Within r²SCAN+rVV10, a parallel bilayer of BN in Ab Ab stacking (+2% in-plane biaxial strain, sites labeled bottom to top, uppercase for anions and lowercase for cations) (remark: not checked against measurements) is found to have an energy relative to Ab Bc stacking of 30.37 meV per unit cell and a spacing of the atomic planes bounding the van der Waals gap of 3.601 Å.